transition-state theory on ωB97M-V//r2SCAN+rVV10 with a CCSD(T) cluster correction gives the reaction SiCl4(g) + H* → SiCl3* + HCl(g) (exchange with a surface group; the two bonds swap partners) at a surface Si atom on H-terminated Si(110) (1.25 nm² surface cell) (remark: not checked against measurements; another reaction may be faster) a log10 of the gas-surface reaction rate in s⁻¹ per free site at a reactant gas pressure of 1 Torr and 400 °C of -18.4, a log10 of the gas-surface reaction rate in s⁻¹ per free site at a reactant gas pressure of 1 Torr and 600 °C of -13.5, a log10 of the gas-surface reaction rate in s⁻¹ per free site at a reactant gas pressure of 1 Torr and 800 °C of -10.4, a log10 of the gas-surface reaction rate in s⁻¹ per free site at a reactant gas pressure of 1 Torr and 1000 °C of -8.3, a lg(k/s⁻¹), adsorbed state → TS, at 400 °C of -9.8 and a lg(k/s⁻¹), adsorbed state → TS, at 600 °C of -4.6.
transition-state theory on HSE06-D3(BJ)//r2SCAN+rVV10 gives the etch step (*O)2SiF2 + FNO(g) → (*O)SiF3 + *ONO (FNO breaking the Si-O back bond) on (0001)-oriented α-quartz (SiO2) with 9.7 × 10¹⁴ geminal surface hydroxyls per cm² (1.44 nm² surface cell) (remark: r2SCAN+rVV10 missed its lab check on barriers; a lower path may exist) a log₁₀[r(1 Torr, 25 °C)/s⁻¹] for reaction from the gas phase (r per free site) of -14.8, a log₁₀[r(1 Torr, 250 °C)/s⁻¹] for reaction from the gas phase (r per free site) of -8.3, a log₁₀[r(1 Torr, 600 °C)/s⁻¹] for reaction from the gas phase (r per free site) of -4.7, a log₁₀[k(25 °C)/s⁻¹] for reaction from the adsorbed complex of -8.5, a log₁₀[k(250 °C)/s⁻¹] for reaction from the adsorbed complex of -0.2 and a log₁₀[k(600 °C)/s⁻¹] for reaction from the adsorbed complex of 4.2.